First-principles data

| Formula | Symmetry | Case | Functional | Remark | Result |
|---|---|---|---|---|---|
| alpha-quartz SiO2 | P3221 | C on Si's site next to Ge on Si's site, net spin 0 μB at charge 0 and 1 μB at charge -1 | DD-r2SCAN | one charge is never the lowest (negative U) | mass-weighted displacement ΔQ between the charge states (0/-1) 5.90 amu^½ Å; largest displacement of an atom between the charge states (0/-1) 0.70 Å |
| Si | - | As$_{\mathrm{Si}}$-As$_{\mathrm{Si}}$ associate, net spin moment: 0 μB for charge +2, 1 μB for charge +1 | HSE06 | the pair isn't bound at some charges | mass-weighted displacement ΔQ between the charge states (+2/+1) 1.82 amu^½ Å; largest displacement of an atom between the charge states (+2/+1) 0.11 Å |
| interstitial H near the interfaces of the Si(001)/SiO$_2$/ZrO$_2$ stack | - | 0.3 Å into amorphous SiO$_2$ from interface 4 (lower Si(001)/SiO$_2$ interface), bonded to 1 O at charge +1 and to 1 Si at charge -1 | HSE06 | one site in one model; one charge is only metastable; its depth differs with its charge; this method missed its lab check; includes rebonding | mass-weighted displacement ΔQ between the charge states (+1/0) 6.7 amu^½ Å |
| cubic diamond (C) | - | Zn$_{\mathrm{C}}$ center, net spin moment: 2 μB for charge 0, 1 μB for charge -1 | r²SCAN | the spin is unsure | mass-weighted displacement ΔQ between the charge states (0/-1) 0.56 amu^½ Å; largest displacement of an atom between the charge states (0/-1) 0.05 Å |
| Zn_Al near the a-Al$_2$O$_3$/a-InGaZnO$_4$ interface | - | 0.0 Å from interface 1 in a-InGaZnO$_4$, coordinated by 5 O | HSE06 | one site in one model; a metastable level; the glass itself may hold the carrier; involves a charge at which the stack's own anions bond to each other; this method missed its lab check; includes rebonding | mass-weighted displacement ΔQ between the charge states (+1/0) 13.8 amu^½ Å |
| an O vacancy near the interface of Al2O3 on In-terminated InP(001) | - | 5.8 Å into the amorphous Al2O3 from interface 1, the upper cation-terminated (001) face of InP against Al2O3, at a site bonded to 3 Al | HSE06 | one site in one model; one charge is only metastable; this method missed its lab check; includes rebonding | mass-weighted displacement ΔQ between the charge states (+1/0) 12.1 amu^½ Å |
| N vacancy close to the SiO$_2$/GaN interface for the two polar orientations of GaN | - | 0.7 Å into the GaN from interface 2 (N-face (000$\bar{1}$) GaN against SiO$_2$), site bonded to 3 Ga + 1 Si | HSE06 | one site in one model; the defect moves or rebonds away from this site; includes a wider rearrangement of the stack; this method missed its lab check; includes rebonding | mass-weighted displacement ΔQ between the charge states (+3/+1) 12.4 amu^½ Å |
| cuprite (Cu$_2$O) | - | Zn$_{\mathrm{Cu}}$ center, net spin moment: 0 μB for charge +1, 1 μB for charge 0 | DD-r2SCAN | - | mass-weighted displacement ΔQ between the charge states (+1/0) 6.43 amu^½ Å; largest displacement of an atom between the charge states (+1/0) 0.57 Å |
| 4H-SiC | - | V$_{\mathrm{Si}}$-Al$_{\mathrm{Si}}$ associate, hk configuration on Si sites, total magnetic moment 3 μ_B for q = -2 and 2 μ_B for q = -3 | DD-r2SCAN | the spin is unsure; the pair isn't bound at some charges | mass-weighted displacement ΔQ between the charge states (-2/-3) 0.79 amu^½ Å; largest displacement of an atom between the charge states (-2/-3) 0.06 Å |
| zinc-blende GaAs | F-43m | O on As's site next to a vacancy of As, net spin 1 μB at charge +1 and 0 μB at charge 0, in a metastable form at charge +1 | r²SCAN | one charge is never the lowest (negative U) | mass-weighted displacement ΔQ between the charge states (+1/0) 10.67 amu^½ Å; largest displacement of an atom between the charge states (+1/0) 0.85 Å |
| As-vacancy defect near the interface of pseudomorphically strained Al$_{0.25}$Ga$_{0.75}$As on GaAs(001) | - | 5.0 angstroms inside the Al$_{0.25}$Ga$_{0.75}$As from interface 1, at a site with 1 Al and 3 Ga bonds | HSE06 | one site in one model; includes a wider rearrangement of the stack; this method missed its lab check; includes rebonding | mass-weighted displacement ΔQ between the charge states (+1/-1) 37.4 amu^½ Å |
| beta-Si$_3$N$_4$ | - | P$_{\mathrm{Si}}$-Ge$_{\mathrm{Si}}$ associate, overall spin moment 1 μB when the defect charge is 0, 0 μB when it is -1, metastable arrangement when it is -1 | HISS | one charge is never the lowest (negative U) | mass-weighted displacement ΔQ between the charge states (0/-1) 2.85 amu^½ Å; largest displacement of an atom between the charge states (0/-1) 0.45 Å |